Simulation summary

Q: What does revPBE give for Al1 Ga1 O3 (#8)?
A: The mean atomic volume is 11 Å^3/atom.

Q: What does DFT (PBEsol) give for the (11-20) surface of wurtzite GaP (P63mc) (7.7 Å film)?
A: The specific surface energy is 0.8 J/m2.
Experimentally, GaP (F-43m) has a surface energy of 1.5 J/m² (single crystal, (110) face, indentation bend fracture).

Q: What does DFT (PBE) give for C1 Ge1 Si2 (#115) (remark: doubtful: it includes the strain energy of another functional's geometry)?
A: The energy relative to the composition-weighted average of SiGe and SiC in their F-43m forms is 448.7 meV per atom.

Q: What does DFT (PBEsol) give for the (010) surface of In3AlP2As2 (Cm) (10.4 Å film)?
A: The calculated minimum vertical band gap is 1.119 eV.

Q: What does PBE0 give for TlGaTe2 (I4/mcm)?
A: The calculated electronic band gap is 1.7 eV.
Experimentally, TlGaTe2 (I4/mcm) has a band gap of 1.2 eV (indirect).

Task: estimate the HSE06@PBE result for a (110) slab of lithium zinc nitride (about 10 Å thick, with In for the outermost Li).
Answer: E_vac − E_CBM 3.2 eV

Task: estimate the DFT (r2SCAN) result for neutral antisite Ti on the Cd sublattice (Ti_Cd) in Cd1 Mn1 O6 Ti2 (#7) (40-atom cell, from the pure elements) (remark: not the ground state; doubtful: it includes the strain energy of another functional's geometry).
Answer: E_f -2.8 eV

Q: What does DFT (PBEsol) give for ordered Hf0.5Ti0.5N(11-20) (#187) (7.6 Å film) (remark: doubtful: it includes the strain energy of another functional's geometry)?
A: The specific surface energy is 3.0 J/m2.

Q: What does LAK give for CoNiP2 (Pmma)?
A: The near-Fermi-level density of states (DOS, window half-width ≈ 0.4 eV) is 0.498 states/eV per atom.

Q: What does DFT (PBEsol) give for the (010) surface of Al5InAs6 (Cm) (6.1 Å film)?
A: The valence band maximum below the vacuum level is 5.3 eV.

Task: estimate the SevenNet-l3i5 (machine-learned potential) result for Hg1 Se1 Te1 Zn1 (#156).
Answer: compression modulus 40 GPa

Q: What does DFT (r2SCAN) give for Cd1 Hg1 Mg2 Te4 (#6)?
A: The calculated max. energy gap near EF is 1.124 eV and the calculated HOMO-LUMO gap is 1.124 eV.

Task: estimate the PET-OMAD-S+D3(BJ) (machine-learned potential) result for Bi2 Cd1 K2 Zn1 (#187).
Answer: mean atomic volume 32 Å^3/atom

Task: estimate the SevenNet-0 (machine-learned potential) result for Cd1 O6 Ti2 Zn1 (#146).
Answer: arithmetic mean of the Voigt and Reuss shear moduli 43.92 GPa, Young's modulus (Voigt–Reuss–Hill average) 120.2 GPa, maximum zone-centre phonon frequency ω_max of the modelled cell 679.3 1/cm, energy relative to the composition-weighted average of ZnTiO3 and CdTiO3 in their R-3 forms 8.448 meV per atom, Poisson's ratio from the Hill-averaged bulk and shear moduli 0.369 and polycrystalline P-wave velocity 6.277 km/s

Task: estimate the DFT (PBE) result for Al2 Li1 Na1 O4(010) (#12) (5.7 Å film).
Answer: E_vac − E_CBM 2.0 eV

Q: What does PET-OMat-S (machine-learned potential) give for HfZrV2Te8 (P2/m) (remark: doubtful: it includes the strain energy of another functional's geometry)?
A: The enthalpy of formation is -0.5 eV/atom.